Mg3 O4 Zn1 (Cmmm) by SevenNet-l3i5 (machine-learned potential) -> total-energy difference E − E_R-3m -2.87 meV/atom
S1 Ti1 (P-6m2) by DFT (PBE) (remark: doubtful: it includes the strain energy of another functional's geometry) -> total-energy difference E − E_R-3m -138.2 meV/atom
SnGe (P63mc) by GFN1-xTB (tight binding) -> total-energy difference E − E_R-3m -48.93 meV/atom
Pt1 Te1 (P6_3/mmc) by DFT (r2SCAN) (remark: doubtful: it includes the strain energy of another functional's geometry) -> total-energy difference E − E_R-3m 193.4 meV/atom
2H-SiC (P63mc) by DFT (LDA) (remark: doubtful: it includes the strain energy of another functional's geometry) -> total-energy difference E − E_R-3m -337.6 meV/atom